Task: estimate the r²SCAN ΔSCF on r²SCAN+rVV10 geometries result for a C atom (in C8H18N2W; bonded to N and 3 C; one of 2 alike) of the adsorbed product of the step O-H* + O-W(NtBu)2(NMe2)* → (O)2W(NtBu)2* + HNMe2 (earlier: W(NtBu)2(NMe2)2 binds at O-H and loses NMe2 as HNMe2) on amorphous SiO2 with 4.1 OH per nm² (coverage 0.69 per nm²) (remark: its lab check passed, but had no case like this; one small patch, and a learned potential made the glass; the surface is metastable, as it has a lower form; the product may have lower forms).
Answer: BE(C 1s) relative to E_vac of the surface prior to adsorption (single-line experimental calibration) 291.04 eV